r2SCAN gives C15b ZrNi₅ (110) (terminated by half a layer of Ni over ZrNi₃) a mean in-plane tensile surface stress of 1.9 N/m.

r2SCAN gives the calcium-fluorine pair (CaGa–FO) in monoclinic Ga₂O₃ a pairing energy (Ca_{Ga}⁰ + F_{O}¹⁺ ⇌ (Ca_{Ga}-F_{O})¹⁺, isolated defects minus complex) of 0.55 eV and a pairing energy (Ca_{Ga}¹⁻ + F_{O}¹⁺ ⇌ (Ca_{Ga}-F_{O})⁰, isolated defects minus complex) of 0.84 eV.

HSE06 gives Ag₂GeO₃ (010) (space group P2₁2₁2₁) (terminated by Ag over O and AgGe, from the bulk band edges) a CBM depth below vacuum of 5.5 eV.

r²SCAN with HSE06 band edges gives a tin-for-germanium substitution (SnGe) in ordered Ge₀.₁₈₇₅Si₀.₈₁₂₅ (space group P1) (lattice site 1a (0.5 0.82 0.06), growth environment most favourable for its incorporation) a defect formation energy ΔHD,q (q = 0, EF = EV) of 0.51 eV.

r²SCAN+rVV10 gives the selenium–tin anti-site defect pair in SnSe₂ (space group R-3m) (charge: 0) an E_f (close antisite pair) of 2.29 eV.

r²SCAN with HSE06 band edges predicts that a sulfur-for-oxygen substitution (SO) in calcite-type ZnCO₃ (at the chemical potential limit most favorable to the defect) (remark: further charges may be stable) has a defect formation energy ΔHD,q (q = +1, EF = EV) of 0.91 eV and a defect formation energy ΔHD,q (q = 0, EF = EV) of 2.16 eV.

Experiment gives ZnS (cubic, F-43m) an electron affinity of 3.9 eV (298 K). r2SCAN predicts that 15R-ZnS (11-20) (terminated by ZnS over ZnS, from the bulk band edges) has a CBM depth below vacuum of 3.5 eV.

HSE06 predicts that YCrF₆ (space group C2/m) has a calculated bandgap in the monolayer limit of 5.77 eV.

r2SCAN gives Ir₂Zn₂B (021) (space group Cmcm) (terminated by Zn over Zn and Zn) an electron work function of 4.2 eV.

r²SCAN with HSE06 band edges predicts that sulfur on the indium site (SIn) in AgInS₂ (space group R-3m) (at the chemical potential limit most favorable to the defect) (remark: further charges may be stable) has a defect formation energy ΔHD,q (q = +1, EF = EV) of 0.75 eV.

r²SCAN+rVV10 predicts that Rb₂PuCl₅ (100) (space group Pnma) (terminated by Cl over Cl and 2 Rb) has a surface energy γ of 0.3 J/m².

r2SCAN gives a substitutionally disordered alloy of Mn₀.₇₅Ga₀.₂₅Pd₂ (space group Pnma) a mean separation between nearest-neighbor manganese atoms of 3.04 Å, an average Mn–Ga bond length of 3.12 Å, an average Mn–Pd bond length of 2.71 Å, a mean separation between nearest-neighbor gallium atoms of 3.21 Å and an average Ga–Pd bond length of 2.68 Å.

r2SCAN gives ZnTaO₃ (001) (space group P-1) (terminated by O over TaO) a surface energy γ of 0.8 J/m².

r2SCAN gives the (101) surface of SmPd2Ge2 (space group I4/mmm) (ending in Sm over Pd) an electron work function of 2.6 eV.

r2SCAN gives a substitutionally disordered alloy of Pd₀.₅Ir₀.₅F₄ (space group Fdd2) a site-averaged size of the atomic-sphere spin moment on iridium of 0.51 μ_B and a site-averaged size of the atomic-sphere spin moment on palladium of 0.11 μ_B.

r²SCAN with HSE06 band edges predicts that a chromium-for-gallium substitution (CrGa) in La₃GaO₆ (space group Cmc2₁) has a (0/1−) thermodynamic transition level above the valence band edge of 4.01 eV, a (0/1−) thermodynamic transition level below the conduction band edge of 1.47 eV, a (1−/2−) thermodynamic transition level above the valence band edge of 4.49 eV and a (1−/2−) thermodynamic transition level below the conduction band edge of 0.99 eV.

r²SCAN+rVV10 gives Sr(H₂PO₂)₂ (110) (space group C2/c) (terminated by H over half a layer of O and P) a surface energy γ of 0.4 J/m².

HSE06 predicts that the calcium-gallium pair (Ca_{Ga}–Gaᵢ) in GaN has a pairing energy (EF at the VBM, isolated defects minus complex) of 2.58 eV, a pairing energy (EF at midgap, isolated defects minus complex) of 3.09 eV, a pairing energy (EF at the CBM, isolated defects minus complex) of 1.00 eV and a pairing energy (neutral defects, isolated defects minus complex) of 3.71 eV.

r²SCAN+rVV10 predicts that the (001) surface of MgCdTe2 (space group Amm2) (ending in half a plane of Mg over 2 Te and, on the other side, ending in half a plane of Mg over Te) has an avg. surface energy γs of 0.41 J/m² and a directionally averaged mean tensile surface stress f of 0.0 N/m.

r²SCAN with HSE06 band edges gives an aluminum-for-titanium substitution (AlTi) in ilmenite-type ZnTiO₃ a number of unpaired electrons in the +1 charge state of 0.00, a number of unpaired electrons in the 0 charge state of 1 and a number of unpaired electrons in the -1 charge state of 0.00.

HSE06 predicts that a substitutionally disordered alloy of Cu₂Zn₀.₅Fe₀.₅SiS₄ (space group Pmn2₁) has a calculated bandgap energy of 2.4 eV.

r²SCAN+rVV10 gives a substitutionally disordered alloy of LaSb₀.₄₈₉P₀.₅₁₁ (space group Fm-3m) an average volume per atom of 31 A^3/atom.

r²SCAN with HSE06 band edges predicts that Zr on Lu's site in scheelite-type LuVO4 (space group I41/a) (remark: further charges may be stable) has a number of unpaired electrons in the +1 charge state of 0.00 and a number of unpaired electrons in the 0 charge state of 1.

r²SCAN+rVV10 with HSE06 band edges gives a fluorine-for-sulfur substitution (FS) in Nb₂S₉ (space group P-1) (2i site at (0.4, 0.09, 0.21), under the growth conditions most favorable for the defect) a defect formation energy ΔHD,q (q = +1, EF = EV) of 0.68 eV, a defect formation energy ΔHD,q (q = 0, EF = EV) of 0.75 eV and a defect formation energy ΔHD,q (q = -1, EF = EV) of 1.45 eV.